Relaxed structures from a DFT study of N on C's site next to P on C's site in SiC (P63mc)

They can include metastable forms and reference structures, such as a clean host or a free molecule. Learned potentials proposed many of the starting structures, and made any amorphous part.

A periodic cell (C198NPSi200), relaxed in HSE06:
400
Lattice="15.3642 0 0 -7.6821 13.3058 0 0 0 20.1129" pbc="T T T"
Si 0 0 0.001
Si 3.071 0 -0.002
Si 12.292 0 -0.002
Si -1.536 2.662 0
Si 1.536 2.662 0
Si 0 5.322 0
Si -1.537 7.982 0.001
Si 1.536 7.982 0.001
Si 4.609 7.981 -0.002
Si 10.754 7.981 -0.002
Si -6.146 10.644 0
Si -3.073 10.642 -0.001
Si 0 10.642 0
Si 3.073 10.642 -0.001
Si 6.146 10.644 0
C 0 0.001 1.886
C 3.071 0.001 1.883
C 6.145 -0.001 1.882
C 9.219 -0.001 1.882
C 12.293 0 1.883
C -1.536 2.662 1.885
C 1.535 2.662 1.885
C 4.607 2.663 1.881
C 7.682 2.664 1.879
C 10.756 2.663 1.881
C -3.073 5.323 1.884
C 0 5.323 1.887
C 3.073 5.323 1.884
C 6.143 5.325 1.878
C 9.22 5.325 1.878
C -4.609 7.983 1.884
C -1.536 7.983 1.887
C 1.536 7.983 1.887
C 4.608 7.983 1.884
C 7.682 7.984 1.883
C -6.146 10.645 1.885
C -3.073 10.643 1.884
C 0 10.643 1.885
C 3.073 10.643 1.884
C 6.146 10.645 1.885
Si 0 1.775 2.515
Si 3.071 1.775 2.511
Si 6.144 1.776 2.503
Si 9.22 1.776 2.503
Si 12.292 1.775 2.511
Si -1.537 4.436 2.515
Si 1.537 4.436 2.515
Si 4.609 4.437 2.512
Si 7.682 4.443 2.501
Si 10.755 4.437 2.512
Si -3.073 7.096 2.515
Si 0 7.096 2.516
Si 3.073 7.096 2.515
Si 6.145 7.098 2.511
Si 9.219 7.098 2.511
Si -4.61 9.757 2.513
Si -1.537 9.757 2.514
Si 1.536 9.757 2.514
Si 4.61 9.757 2.513
Si 7.682 9.757 2.513
Si -6.147 12.418 2.513
Si -3.077 12.417 2.505
Si 0 12.417 2.506
Si 3.077 12.417 2.505
Si 6.146 12.418 2.513
C 0 1.775 4.406
C 3.07 1.774 4.402
C 6.144 1.777 4.394
C 9.219 1.777 4.394
C 12.293 1.774 4.402
C -1.537 4.436 4.407
C 1.537 4.436 4.407
C 4.609 4.437 4.404
C 10.754 4.437 4.404
C 7.682 4.452 4.386
C -3.073 7.097 4.407
C 0 7.097 4.408
C 3.073 7.097 4.407
C 6.145 7.1 4.402
C 9.219 7.1 4.402
C -4.61 9.758 4.404
C -1.537 9.759 4.408
C 1.536 9.759 4.408
C 4.61 9.758 4.404
C 7.682 9.759 4.404
C -6.148 12.419 4.404
C -3.082 12.415 4.394
C 0 12.418 4.398
C 3.081 12.415 4.394
C 6.147 12.419 4.404
Si 0 0.001 5.026
Si 3.068 0 5.023
Si 12.295 0 5.023
Si -1.536 2.662 5.028
Si 1.536 2.662 5.028
Si 4.607 2.662 5.021
Si 7.682 2.685 4.989
Si 10.757 2.662 5.021
Si -3.074 5.323 5.029
Si 0 5.323 5.029
Si 3.074 5.323 5.029
Si 6.145 5.329 5.025
Si 9.218 5.329 5.025
Si -4.61 7.985 5.027
Si -1.537 7.983 5.029
Si 1.537 7.983 5.029
Si 4.61 7.985 5.027
Si 7.682 7.986 5.026
Si -6.147 10.645 5.026
Si -3.076 10.644 5.024
Si 0 10.645 5.027
Si 3.076 10.644 5.024
Si 6.147 10.645 5.026
Si -1.549 13.302 4.996
Si 1.549 13.302 4.996
C 0 0 6.912
C 3.069 -0.001 6.91
C 12.295 -0.001 6.91
C -1.537 2.662 6.915
C 1.536 2.662 6.915
C 4.607 2.659 6.906
C 7.682 2.698 6.863
C 10.757 2.659 6.906
C -3.075 5.324 6.915
C 0 5.324 6.915
C 3.074 5.324 6.915
C 6.146 5.33 6.909
C 9.218 5.33 6.909
C -4.61 7.987 6.911
C -1.537 7.985 6.915
C 1.536 7.985 6.915
C 4.61 7.987 6.911
C 7.682 7.988 6.909
C -6.147 10.646 6.913
C -3.075 10.647 6.912
C 0 10.648 6.919
C 3.075 10.647 6.912
C 6.147 10.646 6.913
C -1.553 13.3 6.882
C 1.552 13.3 6.882
Si 7.682 0.909 7.347
Si 1.533 0.888 7.542
Si 4.599 0.888 7.536
Si 10.764 0.888 7.536
Si 13.831 0.888 7.542
Si 0 3.55 7.544
Si 3.074 3.55 7.545
Si 12.29 3.55 7.545
Si 6.138 3.558 7.536
Si 9.226 3.558 7.536
Si -1.538 6.21 7.545
Si 1.537 6.21 7.545
Si 4.61 6.215 7.55
Si 7.682 6.217 7.547
Si 10.754 6.215 7.55
Si -3.075 8.87 7.542
Si 0 8.869 7.545
Si 3.075 8.87 7.542
Si 6.147 8.872 7.544
Si 9.217 8.872 7.544
Si -4.614 11.531 7.542
Si -1.541 11.531 7.538
Si 1.541 11.531 7.538
Si 4.613 11.531 7.542
Si 7.682 11.532 7.543
C 1.523 0.89 9.435
C 4.559 0.884 9.436
C 10.805 0.884 9.436
C 13.841 0.89 9.435
C 0 3.55 9.437
C 3.068 3.55 9.438
C 12.296 3.55 9.438
C 6.081 3.593 9.41
C 9.283 3.593 9.41
C -1.536 6.21 9.435
C 1.535 6.21 9.435
C 4.604 6.229 9.436
C 7.682 6.229 9.434
C 10.76 6.229 9.436
C -3.076 8.865 9.434
C 0 8.871 9.437
C 3.075 8.865 9.434
C 6.145 8.875 9.436
C 9.218 8.875 9.436
C -4.616 11.53 9.437
C -1.557 11.501 9.437
C 1.557 11.501 9.437
C 4.615 11.53 9.437
C 7.682 11.534 9.436
P 7.682 1.046 9.52
Si 0 0 10.058
Si -1.535 2.665 10.058
Si 1.534 2.665 10.058
Si 4.605 2.67 10.054
Si 10.758 2.67 10.054
Si 0 5.323 10.057
Si 3.078 5.329 10.056
Si 6.15 5.342 10.083
Si 9.214 5.342 10.083
Si 12.286 5.329 10.056
Si -4.61 7.985 10.058
Si -1.538 7.981 10.057
Si 1.538 7.981 10.057
Si 4.61 7.985 10.058
Si 7.682 7.989 10.059
Si -3.093 10.62 10.061
Si 0 10.638 10.063
Si 3.093 10.62 10.061
Si 6.15 10.642 10.06
Si 9.214 10.642 10.06
Si -1.712 13.21 10.136
Si 1.712 13.21 10.137
Si -4.645 13.302 10.061
Si 4.645 13.302 10.061
Si 7.682 3.196 10.294
C 0 0.001 11.945
C 1.544 2.66 11.945
C 4.648 2.66 11.947
C 10.716 2.66 11.947
C 13.82 2.66 11.945
C -3.067 5.32 11.942
C 0 5.32 11.943
C 3.067 5.32 11.942
C -4.605 7.998 11.945
C -1.538 7.98 11.944
C 1.537 7.98 11.944
C 4.605 7.998 11.945
C 7.682 7.988 11.948
C -6.148 10.648 11.947
C -3.077 10.641 11.949
C 0 10.636 11.946
C 3.077 10.641 11.949
C 6.147 10.648 11.947
C -4.614 13.304 11.95
C 4.614 13.304 11.95
C 6.088 5.369 11.963
C 9.276 5.369 11.963
C -1.562 13.276 11.991
C 1.562 13.276 11.991
N 7.682 2.528 12.089
Si 7.682 4.48 12.395
Si 6.14 1.731 12.615
Si 9.223 1.731 12.615
Si 0 1.774 12.574
Si 3.083 1.773 12.576
Si 12.28 1.773 12.576
Si -1.536 4.436 12.57
Si 1.536 4.436 12.57
Si 4.604 4.45 12.58
Si 10.76 4.45 12.58
Si -3.079 7.095 12.571
Si 0 7.094 12.572
Si 3.078 7.095 12.571
Si 6.134 7.113 12.586
Si 9.229 7.113 12.586
Si -1.541 9.75 12.576
Si 1.54 9.75 12.576
Si -4.613 9.758 12.576
Si 4.612 9.758 12.576
Si 7.682 9.758 12.575
Si -6.151 12.419 12.579
Si -3.1 12.398 12.606
Si 0 12.397 12.587
Si 3.1 12.398 12.606
Si 6.151 12.419 12.579
C 7.682 4.422 14.387
C 0 1.773 14.465
C 3.073 1.771 14.467
C 6.142 1.765 14.48
C 9.222 1.765 14.48
C 12.29 1.771 14.467
C -1.536 4.434 14.463
C 1.536 4.434 14.463
C 4.605 4.429 14.467
C 10.758 4.429 14.467
C -3.075 7.094 14.464
C 0 7.094 14.464
C 3.075 7.094 14.464
C 6.148 7.101 14.472
C 9.216 7.101 14.472
C -4.612 9.755 14.468
C -1.538 9.755 14.467
C 1.538 9.755 14.467
C 4.611 9.755 14.468
C 7.682 9.759 14.468
C -6.148 12.418 14.469
C -3.083 12.409 14.486
C 0 12.412 14.473
C 3.082 12.409 14.486
C 6.147 12.418 14.469
Si 0 0 15.089
Si -1.536 2.661 15.085
Si 1.536 2.661 15.085
Si 4.605 2.661 15.093
Si 7.682 2.675 15.073
Si 10.759 2.661 15.093
Si 0 5.32 15.085
Si 3.073 5.32 15.085
Si 6.16 5.312 15.057
Si 9.203 5.312 15.057
Si 12.29 5.32 15.085
Si -1.538 7.979 15.086
Si 1.538 7.979 15.086
Si 4.612 7.98 15.088
Si 7.682 7.985 15.091
Si 10.752 7.98 15.088
Si -3.077 10.635 15.096
Si 0 10.636 15.091
Si 3.077 10.635 15.096
Si 6.147 10.643 15.089
Si 9.217 10.643 15.089
Si -4.615 13.304 15.095
Si -1.54 13.296 15.098
Si 1.539 13.296 15.098
Si 4.615 13.304 15.095
C 0 0 16.974
C 3.07 -0.001 16.978
C 12.293 -0.001 16.978
C -1.536 2.66 16.971
C 1.536 2.66 16.971
C 4.608 2.659 16.975
C 7.682 2.662 16.963
C 10.756 2.659 16.975
C -3.073 5.321 16.971
C 0 5.321 16.971
C 3.072 5.321 16.971
C 6.15 5.318 16.956
C 9.214 5.318 16.956
C -4.609 7.982 16.973
C -1.537 7.981 16.972
C 1.536 7.981 16.972
C 4.609 7.982 16.973
C 7.682 7.984 16.975
C -6.146 10.644 16.974
C -3.073 10.64 16.978
C 0 10.641 16.975
C 3.073 10.64 16.978
C 6.146 10.644 16.974
C -1.537 13.302 16.978
C 1.537 13.302 16.978
Si 1.535 0.887 17.603
Si 4.608 0.886 17.603
Si 7.682 0.888 17.598
Si 10.756 0.886 17.603
Si 13.829 0.887 17.603
Si 0 3.548 17.599
Si 3.072 3.548 17.6
Si 6.147 3.549 17.594
Si 9.217 3.549 17.594
Si 12.292 3.548 17.6
Si -1.537 6.207 17.6
Si 1.537 6.207 17.6
Si 4.613 6.205 17.592
Si 7.682 6.206 17.591
Si 10.75 6.205 17.592
Si -3.073 8.865 17.603
Si 0 8.866 17.601
Si 3.073 8.865 17.603
Si 6.146 8.869 17.602
Si 9.218 8.869 17.602
Si -4.61 11.529 17.603
Si -1.537 11.527 17.604
Si 1.536 11.527 17.604
Si 4.61 11.529 17.603
Si 7.682 11.531 17.602
C 1.535 0.888 19.493
C 4.609 0.886 19.492
C 7.682 0.887 19.489
C 10.755 0.886 19.492
C 13.829 0.888 19.493
C 0 3.548 19.491
C 3.071 3.548 19.491
C 6.145 3.548 19.486
C 9.219 3.548 19.486
C 12.292 3.548 19.491
C -1.536 6.208 19.492
C 1.536 6.208 19.492
C 4.61 6.208 19.486
C 7.682 6.208 19.486
C 10.754 6.208 19.486
C -3.073 8.868 19.493
C 0 8.868 19.493
C 3.072 8.868 19.493
C 6.145 8.87 19.492
C 9.219 8.87 19.492
C -4.61 11.531 19.493
C -1.536 11.529 19.493
C 1.536 11.529 19.493
C 4.609 11.531 19.493
C 7.682 11.532 19.493
Si 6.145 -0.001 20.109
Si 9.218 -0.001 20.109
Si 4.609 2.662 20.109
Si 7.682 2.663 20.106
Si 10.755 2.662 20.109
Si -3.074 5.322 20.111
Si 3.073 5.322 20.111
Si 6.145 5.323 20.106
Si 9.219 5.323 20.106
Si 7.682 7.982 20.11

A periodic cell (C198NPSi200, charge +2), relaxed in DD-r2SCAN (15.1% exact exchange):
400
Lattice="15.3472 0 0 -7.6736 13.2911 0 0 0 20.0951" pbc="T T T"
Si 4.604 2.648 0.003
Si 10.744 2.658 -0.002
Si 13.81 2.658 -0.002
Si -3.07 5.315 -0.002
Si -0.007 5.311 -0.001
Si 9.214 5.311 -0.001
Si -6.136 10.635 -0.002
Si -0.004 10.635 -0.002
Si -4.604 13.29 -0.002
Si -1.536 13.29 -0.002
C 0.011 0.012 1.879
C 3.071 -0.001 1.882
C 6.136 -0.001 1.882
C 9.196 0.012 1.879
C 12.277 0.006 1.883
C 1.532 2.645 1.878
C 7.675 2.645 1.878
C -1.534 2.659 1.882
C 4.604 2.655 1.884
C 10.742 2.659 1.882
C -3.07 5.318 1.882
C -0.004 5.315 1.882
C 3.057 5.28 1.867
C 6.151 5.28 1.867
C 9.211 5.315 1.882
C -4.589 7.979 1.88
C -1.551 7.979 1.88
C 1.482 7.977 1.882
P 4.604 7.96 1.85
C 7.726 7.977 1.882
C -6.137 10.634 1.883
C -3.07 10.635 1.882
C -0.003 10.634 1.883
C 3.042 10.675 1.879
C 6.165 10.675 1.879
Si -0.002 1.773 2.514
Si 3.068 1.764 2.516
Si 6.139 1.764 2.516
Si 9.209 1.772 2.514
Si 12.277 1.779 2.514
Si -1.542 4.427 2.514
Si 1.51 4.393 2.511
Si 4.604 4.411 2.528
Si 7.698 4.393 2.511
Si 10.749 4.427 2.514
Si -3.07 7.088 2.515
Si -0.047 7.089 2.517
Si 9.254 7.089 2.517
Si -4.599 9.75 2.515
Si -1.541 9.75 2.515
Si 1.52 9.756 2.528
Si 7.687 9.756 2.528
Si -6.135 12.408 2.515
Si -3.07 12.404 2.514
Si -0.005 12.408 2.515
Si 3.049 12.444 2.514
Si 6.159 12.444 2.514
Si 2.857 6.974 2.6
Si 6.351 6.974 2.6
Si 4.604 9.986 2.587
C 0 1.773 4.402
C 3.069 1.772 4.402
C 6.138 1.772 4.402
C 9.207 1.773 4.402
C 12.277 1.774 4.401
C -1.536 4.43 4.401
C 1.534 4.427 4.398
C 4.604 4.433 4.409
C 7.673 4.427 4.398
C 10.743 4.43 4.401
C -3.07 7.088 4.403
C -0.008 7.089 4.404
C 3.042 7.073 4.441
C 6.165 7.073 4.441
C 9.215 7.089 4.404
C -4.604 9.747 4.403
C -1.536 9.747 4.403
C 1.535 9.746 4.411
C 7.673 9.746 4.411
C 4.604 9.772 4.433
C -6.139 12.406 4.403
C -3.07 12.405 4.402
C -0.001 12.406 4.403
C 3.066 12.411 4.403
C 6.141 12.411 4.403
Si 0.004 0.004 5.03
Si 9.203 0.004 5.03
Si 12.277 0.006 5.028
Si -1.536 2.659 5.027
Si 1.533 2.652 5.029
Si 4.604 2.651 5.031
Si 7.674 2.652 5.029
Si 10.743 2.659 5.027
Si -3.07 5.317 5.027
Si -0.005 5.315 5.028
Si 9.213 5.315 5.028
Si -4.598 7.977 5.031
Si -1.542 7.977 5.031
Si 4.604 7.974 5.024
Si -6.133 10.636 5.031
Si -3.07 10.635 5.028
Si -0.006 10.636 5.031
Si 3.055 10.648 5.049
Si 6.153 10.648 5.049
Si -4.603 13.289 5.028
Si -1.537 13.289 5.028
Si 3.062 5.297 5.052
Si 6.145 5.296 5.052
Si 1.511 7.98 5.052
Si 7.696 7.98 5.053
C 0 0.001 6.91
C 3.069 0 6.908
C 6.138 0 6.908
C 9.207 0.001 6.91
C 12.277 0.001 6.908
C -1.535 2.658 6.907
C 1.534 2.658 6.909
C 4.604 2.657 6.91
C 7.673 2.658 6.909
C 10.742 2.659 6.907
C -3.07 5.316 6.908
C 0 5.316 6.907
C 3.068 5.311 6.921
C 6.14 5.311 6.921
C 9.208 5.316 6.907
C -4.604 7.975 6.911
C -1.536 7.975 6.91
C 1.529 7.976 6.921
C 4.604 7.974 6.901
C 7.679 7.976 6.921
C -6.138 10.634 6.911
C -3.07 10.633 6.909
C -0.002 10.634 6.911
C 3.066 10.637 6.919
C 6.142 10.637 6.919
Si 1.535 0.886 7.54
Si 4.604 0.884 7.54
Si 7.672 0.886 7.54
Si 10.742 0.887 7.539
Si 13.813 0.887 7.539
Si -0.001 3.543 7.539
Si 3.069 3.538 7.546
Si 6.139 3.538 7.546
Si 9.209 3.543 7.539
Si 12.277 3.544 7.538
Si -1.536 6.203 7.539
Si 1.53 6.2 7.545
Si 4.604 6.2 7.543
Si 7.677 6.2 7.545
Si 10.744 6.203 7.539
Si -3.07 8.862 7.54
Si -0.006 8.864 7.546
Si 3.067 8.862 7.542
Si 6.14 8.862 7.542
Si 9.214 8.864 7.546
Si -4.603 11.52 7.54
Si -1.537 11.52 7.54
Si 1.529 11.522 7.545
Si 4.604 11.523 7.544
Si 7.678 11.522 7.545
C 1.535 0.886 9.427
C 4.604 0.886 9.427
C 7.673 0.887 9.427
C 10.742 0.887 9.426
C 13.812 0.887 9.426
C 0 3.544 9.426
C 3.069 3.543 9.431
C 6.138 3.543 9.431
C 9.208 3.544 9.427
C 12.277 3.544 9.426
C -1.535 6.203 9.427
C 1.533 6.202 9.43
C 4.604 6.203 9.428
C 7.674 6.202 9.43
C 10.742 6.203 9.427
C -3.07 8.861 9.427
C -0.002 8.862 9.431
C 3.07 8.861 9.428
C 6.138 8.861 9.428
C 9.209 8.862 9.431
C -4.604 11.52 9.427
C -1.536 11.52 9.427
C 1.533 11.52 9.43
C 4.604 11.52 9.429
C 7.674 11.52 9.43
Si 0 0.002 10.048
Si 3.069 0 10.048
Si 6.138 0 10.048
Si 9.207 0.002 10.048
Si 12.277 0.002 10.047
Si -1.536 2.658 10.047
Si 1.533 2.657 10.049
Si 4.604 2.656 10.05
Si 7.674 2.657 10.049
Si 10.743 2.658 10.047
Si -3.07 5.316 10.047
Si -0.002 5.315 10.048
Si 3.068 5.315 10.048
Si 6.139 5.315 10.048
Si 9.209 5.315 10.048
Si -4.603 7.975 10.048
Si -1.537 7.975 10.048
Si 1.533 7.975 10.048
Si 4.604 7.975 10.048
Si 7.674 7.975 10.048
Si -6.138 10.634 10.049
Si -3.07 10.633 10.048
Si -0.002 10.634 10.049
Si 3.069 10.634 10.048
Si 6.139 10.634 10.048
C 0 0.001 11.931
C 3.069 0 11.931
C 6.138 0 11.931
C 9.207 0.001 11.931
C 12.277 0.002 11.93
C -1.535 2.659 11.931
C 1.534 2.658 11.933
C 4.604 2.657 11.933
C 7.673 2.658 11.933
C 10.743 2.659 11.931
C -3.07 5.316 11.931
C -0.001 5.316 11.931
C 3.069 5.316 11.932
C 6.138 5.316 11.932
C 9.208 5.316 11.931
C -4.604 7.975 11.931
C -1.536 7.975 11.931
C 1.534 7.975 11.931
C 4.604 7.974 11.932
C 7.673 7.975 11.931
C -6.138 10.634 11.932
C -3.07 10.633 11.931
C -0.002 10.634 11.932
C 3.069 10.633 11.932
C 6.138 10.633 11.932
Si -0.001 1.773 12.557
Si 3.068 1.771 12.557
Si 6.139 1.771 12.557
Si 9.209 1.773 12.557
Si 12.277 1.773 12.557
Si -1.536 4.43 12.557
Si 1.533 4.43 12.556
Si 4.604 4.429 12.554
Si 7.674 4.43 12.556
Si 10.743 4.43 12.557
Si -3.07 7.088 12.557
Si -0.003 7.088 12.554
Si 3.068 7.089 12.553
Si 6.139 7.089 12.553
Si 9.211 7.088 12.554
Si -4.604 9.747 12.557
Si -1.536 9.747 12.557
Si 1.532 9.748 12.554
Si 4.604 9.747 12.555
Si 7.675 9.748 12.554
Si -6.139 12.406 12.557
Si -3.07 12.405 12.557
Si -0.001 12.406 12.557
Si 3.069 12.408 12.554
Si 6.138 12.408 12.554
C -0.001 1.773 14.449
C 3.068 1.772 14.449
C 6.139 1.772 14.449
C 9.208 1.773 14.449
C 12.277 1.774 14.449
C -1.536 4.43 14.449
C 4.604 4.43 14.449
C 10.743 4.43 14.449
C -3.07 7.088 14.448
C -0.004 7.087 14.444
C 3.068 7.088 14.449
C 6.139 7.088 14.449
C 9.211 7.087 14.444
C -4.604 9.747 14.448
C -1.536 9.747 14.448
C 1.533 9.748 14.445
C 7.674 9.748 14.445
C -6.139 12.406 14.448
C -3.07 12.405 14.448
C 0 12.406 14.448
C 3.069 12.408 14.445
C 6.138 12.408 14.445
C 1.534 4.43 14.45
C 7.674 4.43 14.451
C 4.604 9.745 14.452
Si 0 0.001 15.065
Si 3.069 -0.001 15.066
Si 6.138 -0.001 15.066
Si 9.207 0.001 15.065
Si 12.277 0.003 15.064
Si -1.536 2.659 15.067
Si 1.534 2.656 15.064
Si 4.604 2.654 15.062
Si 7.674 2.656 15.064
Si 10.743 2.659 15.067
Si -3.07 5.317 15.066
Si -0.004 5.317 15.063
Si 3.067 5.314 15.053
Si 6.14 5.314 15.053
Si 9.211 5.317 15.063
Si -4.602 7.975 15.064
Si -1.538 7.975 15.064
Si 1.526 7.975 15.052
Si 4.604 7.972 15.054
Si 7.682 7.975 15.052
Si -6.137 10.634 15.064
Si -3.07 10.633 15.066
Si -0.003 10.634 15.064
Si 3.066 10.639 15.054
Si 6.141 10.639 15.054
C 1.523 7.972 16.938
C 7.684 7.972 16.938
C 3.067 10.641 16.94
C 6.14 10.641 16.94
C 0 0.002 16.952
C 3.069 0 16.952
C 6.138 0 16.952
C 9.207 0.002 16.952
C 12.277 0.002 16.952
C -1.535 2.659 16.954
C 1.534 2.659 16.953
C 4.604 2.656 16.951
C 7.673 2.659 16.953
C 10.742 2.659 16.954
C -3.07 5.316 16.954
C 0 5.317 16.953
C 3.068 5.314 16.958
C 6.139 5.314 16.958
C 9.208 5.317 16.953
C -4.603 7.974 16.951
C -1.537 7.974 16.951
C 4.604 7.968 16.976
C -6.138 10.634 16.951
C -3.07 10.633 16.952
C -0.002 10.634 16.951
Si 4.604 6.177 17.508
Si 3.037 8.878 17.533
Si 6.17 8.878 17.533
Si 1.536 0.884 17.577
Si 4.604 0.881 17.578
Si 7.672 0.884 17.577
Si 10.742 0.888 17.579
Si 13.812 0.888 17.579
Si -0.002 3.543 17.578
Si 3.069 3.532 17.57
Si 6.139 3.532 17.57
Si 9.21 3.543 17.578
Si 12.277 3.545 17.58
Si -1.538 6.204 17.578
Si 1.526 6.206 17.566
Si 7.682 6.206 17.566
Si 10.745 6.204 17.578
Si -3.07 8.863 17.577
Si -0.01 8.864 17.574
Si 9.217 8.864 17.574
Si -4.603 11.519 17.579
Si -1.537 11.519 17.579
Si 1.529 11.524 17.574
Si 4.604 11.524 17.57
Si 7.679 11.524 17.574
N 4.604 6.18 19.412
C 3.043 8.86 19.422
C 6.164 8.86 19.422
C 1.539 0.889 19.468
C 4.604 0.888 19.471
C 7.668 0.889 19.468
C 10.741 0.887 19.471
C 13.813 0.887 19.471
C 0.002 3.546 19.471
C 9.205 3.546 19.471
C 12.277 3.545 19.472
C 3.082 3.555 19.466
C 6.126 3.555 19.466
C -1.532 6.204 19.471
C 1.551 6.207 19.465
C 7.656 6.207 19.465
C 10.739 6.204 19.471
C -3.07 8.863 19.468
C -0.004 8.861 19.468
C 9.211 8.861 19.469
C -4.605 11.52 19.471
C -1.535 11.52 19.471
C 1.533 11.518 19.468
C 4.604 11.518 19.467
C 7.674 11.518 19.468
Si 4.604 7.983 19.804
Si 0.002 0.005 20.09
Si 9.206 0.005 20.09
Si 12.277 0.007 20.092
Si 1.529 2.655 20.091
Si 7.678 2.655 20.092
Si 3.036 5.295 20.088
Si 6.171 5.295 20.088
Si -4.598 7.976 20.091
Si -1.542 7.976 20.091
Si 1.514 7.975 20.088
Si 7.693 7.975 20.088
Si -3.07 10.634 20.093
Si 3.068 10.648 20.084
Si 6.139 10.648 20.084
